DFT results

1. Ge4SeSTe2, nanosheet: HSE12 (remark: doubtful: it includes the strain energy of another functional's geometry) enthalpy of mixing from the two-dimensional end members Ge2SeTe and Ge2STe of the same structure type 0.142 meV per atom